| crystal | space group | system | measured | functional | computed bandgap energy [eV] |
|---|---|---|---|---|---|
| (001) YIrSn surface | Pnma, orthorhombic | 4.0 Å film | - | HSE12s | 0.00 |
| Na$_5$AuCl$_4$ | C2/m, monoclinic | - | - | SCAN | 3.30 |
| MnSeF | P3m1, trigonal | 2D sheet, 2 layers | - | LDA+U | 0.00 |
| ZrP2O7 | Pnnm | - | - | DFT (r2SCAN) | 4.90 |
| (0001) Ir surface | P6$_3$/mmc, hexagonal | 4.4 Å film | bulk Ir (phase not stated): band gap = 0 eV (metallic, no gap) | HISS | 0.00 |
| (11$\bar{2}$0) Pt$_2$Ni$_3$Sn$_4$ surface | P3m1, trigonal | 4.2 Å film | - | DFT (r2SCAN) | 0.00 |
| (110) PtPd$_5$Ag$_4$ surface | P4/mmm, tetragonal | 7.9 Å film | - | OFR2 | 0.00 |
| Sc$_3$Rh$_4$Zn | R$\bar{3}$m, rhombohedral | - | - | r²SCAN+SOC | 0.00 |